DFT results

Within r²SCAN, the V_Si–He complex in titanium disilicide (Fddd, No. 70) (He next to 1 Ti) is found to have a He vibrational energy ħω (lowest of three modes, frozen host lattice) of 47 meV, a ħω_2 of He in the frozen host (ω1 ≤ ω2 ≤ ω3) of 58 meV and a highest vibrational mode energy ħω of He (host atoms fixed) of 65 meV.
Within r²SCAN, a He interstitial defect in tantalum nitride (P-6m2, No. 187) (most stable site, He next to 3 N and 6 Ta) is found to have a He vibrational energy ħω (lowest of three modes, frozen host lattice) of 77 meV, a ħω_2 of He in the frozen host (ω1 ≤ ω2 ≤ ω3) of 129 meV and a highest vibrational mode energy ħω of He (host atoms fixed) of 129 meV.
He migration by the interstitial mechanism in Ir (Fm-3m) (at the highest saddle for diffusion in three dimensions, He next to 2 Ir) was studied in r²SCAN, where its energy ħω of the lower of the two He modes transverse to the diffusion path (frozen lattice) equals 56 meV and its higher vibrational energy ħω of He perpendicular to the migration path (host atoms fixed) equals 141 meV.
Migration of the He interstitial in nickel (Fm-3m, No. 225) (ferromagnetic, at the highest saddle for diffusion in three dimensions, He next to 4 Ni) was studied in RPBE, where its energy ħω of the lower of the two He modes transverse to the diffusion path (frozen lattice) equals 51 meV and its higher vibrational energy ħω of He perpendicular to the migration path (host atoms fixed) equals 66 meV.